Calculated properties

LDA predicts that NaH2I (P2_1/m) has a calculated band gap of 4.49 eV.